{"compound": "Ba4PdSn", "space_group": "C2/c", "method": "r2SCAN", "mean Bader charge (Ba) [e]": 0.95, "mean Bader charge (Pd) [e]": -1.62, "mean Bader charge (Sn) [e]": -2.18}